Simulation summary

[r2SCAN+rVV10] Ca2Sb2Zn (space group Pnma), 121Sb Mössbauer spectroscopy: mean IS (vs. InSb) = 1.23 mm/s
[r2SCAN] Rh5Sb3Sr (space group Cmcm), 121Sb Mössbauer spectroscopy: mean IS (vs. InSb) = 2.17 mm/s
[r2SCAN] FeO16P4Sb3 (space group Pm), 121Sb Mössbauer spectroscopy: mean IS (vs. InSb) = -8.39 mm/s
[r2SCAN+rVV10] RbSb2 (space group C2/m), 121Sb Mössbauer spectroscopy: mean IS (vs. InSb) = -1.16 mm/s
[r2SCAN+rVV10] La3ScSb5 (space group P63/mcm), 121Sb Mössbauer spectrum: mean IS (vs. InSb) = 0.25 mm/s
[r2SCAN] I2LiO4Sb3 (space group Amm2), 121Sb Mössbauer spectroscopy: mean IS (vs. InSb) = -7.04 mm/s
[r2SCAN] La2Pd4AgSb3 (space group P-4m2), 121Sb Mössbauer spectrum: mean IS (vs. InSb) = 1.76 mm/s
[r2SCAN+rVV10] RbSbS2 (space group P-1), 121Sb Mössbauer spectrum: mean IS (vs. InSb) = -3.66 mm/s
[r2SCAN] HfZrRh2Sb2 (space group Pm), 121Sb Mössbauer spectrum: mean IS (vs. InSb) = 2.60 mm/s
[r2SCAN] InO24P6Sb3 (space group Pc), 121Sb Mössbauer spectroscopy: mean IS (vs. InSb) = 10.02 mm/s
[r2SCAN] CaIr2Sb2 (space group P4/nmm), 121Sb Mössbauer spectroscopy: mean IS (vs. InSb) = 2.35 mm/s
[r2SCAN+rVV10] MnSb2Sr2 (space group Pnma), 121Sb Mössbauer spectroscopy: mean IS (vs. InSb) = 1.50 mm/s
[r2SCAN+rVV10] F16Sb2Xe (space group P-1), 121Sb Mössbauer spectroscopy: mean IS (vs. InSb) = 9.69 mm/s
[r2SCAN+rVV10] Pr3Sb5Ti (space group P63/mcm), 121Sb Mössbauer spectroscopy: mean IS (vs. InSb) = 0.27 mm/s
[r2SCAN+rVV10] Y5Sb4Se (space group I4/mmm), 121Sb Mössbauer spectrum: mean IS (vs. InSb) = 1.55 mm/s
[r2SCAN+rVV10] BaLaSb2Se6 (space group P21/c), 121Sb Mössbauer spectrum: mean IS (vs. InSb) = -5.90 mm/s